DFT results

Calculations on AlN(10-10) (initially clean) + 9.7 HCl(ads) per nm² (0.93 nm² cell) with r²SCAN+rVV10 (remark: a rebuilt layer, which a real surface needn't reach) yield a highest occupied level of the slab's upper half (relative to vacuum) of -8.38 eV and a lowest unoccupied level of the slab's upper half (relative to vacuum) of -3.48 eV.
Calculations on the siloxane-bridged (0001) surface of α-quartz SiO2, initially bare, after substitution of 2 F for each of 3.5 O atoms per nm² (1.44 nm² cell) with HSE06//r²SCAN+rVV10 (remark: a rebuilt layer, which a real surface needn't reach) yield a highest occupied level of the slab's upper half (relative to vacuum) of -10.37 eV and a lowest unoccupied level of the slab's upper half (relative to vacuum) of -1.96 eV.